Simulation summary

When CdZn2Te3 (P3m1) (at 1.5 GPa) is calculated with DFT-PBEsol (remark: without LO-TO splitting), the highest phonon wavenumber at q = 0 (without LO–TO splitting) is 194 cm⁻¹.
We ran PET-OMAD-S (machine-learned potential) on TiHf3B4 (Pmm2) (remark: without LO-TO splitting) and found that its highest phonon wavenumber at q = 0 (without LO–TO splitting) is 671 cm⁻¹.
When tetragonal NiCu2 (I4/mmm, #139) (uniaxial strain ε = -0.8% along [110]) is calculated with hybrid DFT (HSE06), the calculated electronic band gap is 0.0 eV.
We ran SevenNet-0 (machine-learned potential) on trigonal Ga7AlN5As3 (P3m1, #156) (biaxial ε_∥ = -1.5%, (0001) plane) and found that its ΔE vs. the undeformed cell is 2.171 meV/atom and its avg. in-plane stress (+ = tension) is -1.473 GPa.
When monoclinic HfPtS3Se (Cm, #8) is calculated with r2SCAN+rVV10, the average Hf-site bond length (6 nearest neighbors) is 2.575 angstrom.
We ran PET-OMat-S (machine-learned potential) on high-temperature Ru2Ge3 (biaxial ε_∥ = -1.5%, (001) plane) (remark: without LO-TO splitting) and found that its highest phonon wavenumber at q = 0 (without LO–TO splitting) is 323 cm⁻¹.
When tetragonal Cs2PdBr4 (I4/mmm, #139) (lattice parameters set to Rb2PdBr4 values) is calculated with DFT (r2SCAN), the average ε_∞ is 3.055 and the long-wavelength index of refraction (isotropic average) is 1.748.
When cubic NaRbKAs (F-43m, #216) is calculated with hybrid DFT (HSE06), the density is 2.721 g cm⁻³, the mean nearest-neighbor separation is 3.533 angstrom, the unit-cell edge length a is 8.159 angstrom and the average Na-site bond length (8 nearest neighbors) is 3.533 angstrom.
When orthorhombic In2GaAlN2P2 (Amm2, #38) is calculated with DFT (r2SCAN), the cell volume per atom is 17 Å³/atom.
When orthorhombic HfSc3Ir2 (Fmm2, #42) (lattice parameters set to HfSc3Co2 values) is calculated with DFT (r2SCAN), the electronic density of states near the Fermi level (within about 0.2 eV) is 1.004 states/eV per atom.
We ran OFR2 on rhombohedral Sr2Al3Sn (R-3m, #166) (remark: doubtful: it includes the strain energy of another functional's geometry) and found that its heat of formation is -0.4 eV per atom.
We ran PET-OMat-S (machine-learned potential) on Re2N (P63/mmc) and found that its cell volume per atom is 12 Å³/atom.